DFT results

formula & symmetry & method & result \\
\hline
BaSr7Mn2Ti6O24 & Amm2 & r2SCAN+U & EFG V$_{zz}$ (Ba) 0.54 ×10²¹ V/m²; barium electric field gradient (EFG) asymmetry parameter 0.50; size of the Ba NMR quadrupolar coupling C$_{Q}$ 3.08 MHz; highest-frequency Ba NQR line 1.61 MHz; EFG V$_{zz}$ (Mn) 3.74 ×10²¹ V/m²; manganese electric field gradient (EFG) asymmetry parameter 0.03 \\
cubic YPdAgIn & F$\bar{4}$3m & r²SCAN & mean atomic volume 20.1 Å3/atom \\
tetragonal Nb$_{2}$AuGa & P4/mmm & r²SCAN & imaginary part of the interband dielectric function at 3 eV 15; imaginary part of the interband dielectric function at 5 eV 13 \\
tetragonal CuAg$_{12}$Au$_{3}$ & P4/mmm & r²SCAN & ⟨V$_{Bader}$⟩(Cu) 13.5 Å^3; ⟨V$_{Bader}$⟩(Ag) 16.5 Å^3; ⟨V$_{Bader}$⟩(Au) 19.8 Å^3 \\
Ti5PtZn2 & I4/mmm & r²SCAN & C$_{abs}$/V of a small sphere in water (400–700 nm) 15 μm²/μm³; C$_{abs}$/V of a small sphere in water (700–1350 nm) 4.8 μm²/μm³ \\
orthorhombic YCu$_{6}$Zn$_{6}$ & Immm & r²SCAN & perceptual lightness L* 88; a* value -1; b* coordinate in CIELAB colour space 10; CIELAB chroma C* 10 \\
orthorhombic La$_{5}$SnBi$_{2}$ & Pbam & r2SCAN+rVV10 & ΔE$_{f}$ -0.92 eV/atom \\
tetragonal Cr$_{4}$WF$_{12}$ & I4/mmm & r2SCAN+U & effective mass of holes in the a–b plane 1.4 m_0 \\